Simulation summary

With DFT (LDA), we obtain for Ti₂K₂F₄Br₃Cl (I4mm) (remark: doubtful: it includes the strain energy of another functional's geometry) a mixing enthalpy with respect to P4/mmm KTiF₂Cl₂ and P4/mmm KTiF₂Br₂ of 2.418 meV atom⁻¹.